Computed values

[ωB97X-D3(BJ)] gaseous InH2Ph⁻, doublet, anion of: dihydrido(phenyl)indium: r(In-H) (center to ligand) = 1.783 Å, r(In-C) (center to ligand) = 2.213 Å, C–In–H valence angle = 108 degrees, H–In–H angle = 113 degrees
[PBE0-D3(BJ)] gaseous [InH2(NH2)]2: r(In-H) between the central atom and the ligand = 1.722 Å, r(In-N) between the central atom and the ligand = 2.218 Å, intrinsic atomic orbital partial charge on the central indium = 0.69 e, q_Bader(In), central atom = 1.29 e, central atom–central atom distance = 3.316 Å
[PBE0-D3(BJ)] gaseous InH2Cl: r(In-H) between the central atom and the ligand = 1.706 Å, r(In-Cl) between the central atom and the ligand = 2.345 Å, intrinsic atomic orbital partial charge on the central indium = 0.76 e, q_Bader(In), central atom = 1.26 e
[PBE0-D3(BJ)] gaseous InH: r(In-H) between the central atom and the ligand = 1.851 Å, intrinsic atomic orbital partial charge on the central indium = 0.24 e, q_Bader(In), central atom = 0.50 e
[ωB97X-D3(BJ)] gaseous InH2I⁺, doublet, cation of: dihydridoiodoindium: r(In-H) (center to ligand) = 1.669 Å, In–I interatomic distance = 2.882 Å, H–In–H angle = 159 degrees, H–In–I valence angle = 100 degrees
[ωB97X-D3(BJ)] gaseous InH2(hmds), name: (bis(trimethylsilyl)amido)dihydridoindium: r(In-H) (center to ligand) = 1.718 Å, In–N interatomic distance = 2.045 Å, H–In–H angle = 126 degrees, H–In–N valence angle = 117 degrees
[ωB97X-D3(BJ)] gaseous InH2F⁻, doublet, anion of: fluorodihydridoindium: r(In-H) (center to ligand) = 1.789 Å, In–F interatomic distance = 2.062 Å, F–In–H valence angle = 104 degrees, H–In–H angle = 114 degrees
[PBE0-D3(BJ)] gaseous InH2Br: r(In-H) between the central atom and the ligand = 1.707 Å, r(In-Br) between the central atom and the ligand = 2.481 Å, intrinsic atomic orbital partial charge on the central indium = 0.69 e, q_Bader(In), central atom = 1.21 e
[ωB97X-D3(BJ)] gaseous InH2I⁻, doublet, anion of: dihydridoiodoindium: r(In-H) (center to ligand) = 1.775 Å, In–I interatomic distance = 2.811 Å, H–In–H angle = 114 degrees, θ_min(H–In–I) = 104 degrees, maximum H–In–I valence angle = 105 degrees